Crystal & Symmetry & Method & Remark & ΔE$_{mix}$ vs. P4/mmm Ti$_{3}$Mo$_{2}$Co and P4/mmm Nb$_{3}$Mo$_{2}$Co [meV atom⁻¹] \\
\hline
TiNb$_{2}$Mo$_{2}$Co intermetallic & No. 139 & optB88-vdW & doubtful: it includes the strain energy of another functional's geometry & -35.87 \\